Simulation summary

## fcc copper
PET-OMat-S (machine-learned potential) results
B$_{0}$: 145 GPa
expt.: bulk modulus 140 GPa (fcc)